Crystal	Space group	Case	Functional	Remark	Result	experimental value
SnPb3Ge4Si4	Cm	-	MACE-MPA-0 (machine-learned potential)	-	polycrystalline transverse sound velocity 1.810 km s⁻¹; elastic-constant Debye temperature TD 201.2 K	-
indium fluoride	R-3c	(11-20) surface plane, film thickness 8.1 Å	GGA-PBEsol	-	calculated VBM–CBM gap 3.12 eV	bulk InF3 (R-3c): band gap = 8.2 eV
PtPdAuIn	Pmm2	(110) surface plane, film thickness 9.5 Å	PET-MAD-S 1.6 (machine-learned potential)	-	surface energy σ 1.07 J/m2	-
alpha-sodium aluminate	-	(11-20) surface plane, film thickness 8.6 Å	CHGNet 0.3.0 (machine-learned potential)	-	surface energy σ 0.95 J/m2	-
MnTiSe3	R3m	2D sheet, number of layers: 3	rev-vdW-DF2	not the ground state; doubtful	vacuum work function 5.17 eV	-
Ba4SrAl9	R3m	-	PBE+D3	-	D(E) averaged from about 0.4 eV below to about 0.4 eV above EF 0.492 states/eV per atom	-
Bi3SbSeTe5	Cm	2D sheet, 1 ML	r2SCAN+rVV10	-	cleaving energy 0.30 J/m2	-
HfPtSe2Te2	-	zirconium dopant on a hafnium site (ZrHf) in a sheet, on 1 of 6 sublattice sites	GGA-PBEsol	doubtful	vacuum work function 4.36 eV	-
Mo2S3Se	P3m1	neutral S vacancy (site 3 of 3), 24-atom cell, from the pure elements	MACE-MPA-0+D3(BJ) (machine-learned potential)	-	formation enthalpy 3.16 eV	-
Hf5N5O2	C2/m	neutral nitrogen vacancy (VN) (site 2 of 3), 36-atom simulation cell, with respect to the elemental phases	PET-MAD-S 1.6 (machine-learned potential)	-	formation enthalpy 4.52 eV	-
YScAlN3	P3m1	(11-20) surface plane, film thickness 6.3 Å	GGA-PBEsol	-	E_vac − E_VBM 3.37 eV	-
CsRbSiBrI5	Imm2	(010) surface, 4.0 Å film	LDA	-	CBM depth below vacuum 4.78 eV	-
hexagonal Mg2Ni	-	-	GGA-PBEsol	-	heat of formation -0.15 eV/atom	formation enthalpy = -51.9 kJ/mol
zirconium titanate	C2/m	(100) surface plane, film thickness 5.1 Å	GGA-PBE	-	CBM depth below vacuum 3.64 eV	-
silver indium telluride	R-3m	neutral tellurium-on-silver antisite (TeAg), 28-atom simulation cell, with respect to the elemental phases	PET-OMat-S (machine-learned potential)	-	formation enthalpy 0.27 eV	-
TiAl2	Cmmm	(010) surface plane, film thickness 6.0 Å	GGA-PBEsol	-	D(E) averaged from about 0.2 eV below to about 0.2 eV above EF 0.433 states/eV per atom	-
BaCo2As2	I4/mmm	(101) surface plane, film thickness 7.4 Å	r²SCAN	doubtful	D(E) averaged from about 0.2 eV below to about 0.2 eV above EF 0.585 states/eV per atom; spin polarisation of the electronic states near the Fermi level -12.25 %; maximum spin magnetic moment on a single atom 1.198 μB	-
corundum-type titanium(III) oxide	R-3c	(0001) surface plane, film thickness 4.6 Å	GGA-PBEsol	-	surface energy σ 1.30 J/m2	-
TiGe2O6	C2	(001) surface plane, film thickness 17.3 Å	LDA	-	E_vac − E_VBM 8.64 eV	-
YSc2InN4	I4/mmm	gallium dopant on a scandium site (GaSc), on 1 of 8 sublattice sites	GGA-PBE	-	unit cell dimension a 4.712 Å; c lattice constant 9.224 Å; average nearest-neighbor distance at the 6-coordinate dopant site 2.340 Å; atomic volume change ΔΩ/Ω0 -0.001 %	-
MoP4	C2/c	(001) surface, 8.1 Å film	GGA-PBE	-	vacuum work function 4.79 eV	-
Sc3Ga2N5	I4/mmm	(110) surface plane, film thickness 8.8 Å	GGA-PBEsol	-	calculated VBM–CBM gap 0.70 eV	-
CoNi3Ge2Si2	Pm	-	SevenNet-0 (machine-learned potential)	-	heat of formation -0.40 eV/atom	-
LaSiGeNbO8	I-4m2	-	WC	doubtful: it includes the strain energy of another functional's geometry	enthalpy of mixing ΔH_mix from the I-4m2 end members LaSi2NbO8 and LaGe2NbO8 12.26 meV per atom	-